{"formula": "orthorhombic Ti2VIn intermetallic", "sg": "Cmcm, No. 63", "xc": "r2SCAN", "remark": "the magnetic order is undecided", "net moment [μB/atom]": 0.00}
{"formula": "monoclinic SiPN3", "sg": "P21, No. 4", "case": "temperature: 300", "xc": "Boltzmann equation in PET-MAD, on a structure that the potential relaxed and DFT didn't", "share of the lattice thermal conductivity that is tunnelling between modes at 300 K by the Boltzmann equation in a learned potential [%]": 0.13, "share of the heat-carrying phonons' scattering that is by four-phonon collisions at 300 K by the Boltzmann equation in a learned potential [%]": 5.5, "free path beyond which half of the heat is carried at 300 K by the Boltzmann equation in a learned potential [nm]": 257.7, "lattice thermal conductivity along a at 300 K by the Boltzmann equation in a learned potential [W/(m K)]": 92.72, "lattice thermal conductivity along b at 300 K by the Boltzmann equation in a learned potential [W/(m K)]": 103.99, "lattice thermal conductivity along c at 300 K by the Boltzmann equation in a learned potential [W/(m K)]": 91.96}
{"formula": "tetragonal scandium zirconium silicide (ScZr2Si2)", "sg": "P4/mbm, No. 127", "xc": "r2SCAN, from the Fermi surface", "mean plasma frequency [eV]": 2.51}
{"formula": "SrIn2", "sg": "P63/mmc", "xc": "optB86b-vdW", "net moment [μB/atom]": 0.00}
{"formula": "rhombohedral rubidium potassium gold phosphide (RbK2Au3P2)", "sg": "R-3m, No. 166", "xc": "r2SCAN+rVV10", "volume [Å³/atom]": 26.4}
{"formula": "Hf2Sn", "sg": "Pnma", "xc": "r2SCAN+rVV10, for the best-conducting or the mean polarisation", "remark": "above a zero of ε1 at 0.61 eV that is too damped to count", "energy of the lowest plasmon for the best-conducting or the mean polarisation [eV]": 17.43}
{"formula": "monoclinic Ag2Ga2Te3S", "sg": "C2, No. 5", "case": "temperature: 600, bands: hse06, carriers: holes, doping: 19", "xc": "strained cells' stresses (r2SCAN+rVV10)", "longitudinal modulus, as AMSET was given it [GPa]": 72}
{"formula": "hexagonal ScHBr2", "sg": "P63/mmc, No. 194", "xc": "Boltzmann equation in r2SCAN+rVV10", "share of the lattice thermal conductivity that is tunnelling between modes at 300 K by the Boltzmann equation in r2SCAN [%]": 1.00, "ratio of the best direction's lattice thermal conductivity to the worst's at 300 K by the Boltzmann equation in r2SCAN": 13.48, "lattice thermal conductivity in r2SCAN with dispersion forces at 300 K in the worst direction [W/(m K)]": 1.15, "mean width of the phonons, as a share of their frequency, in r2SCAN with dispersion forces at 300 K [%]": 1.6, "mean lattice thermal conductivity at 300 K by the Boltzmann equation in r2SCAN [W/(m K)]": 10.70}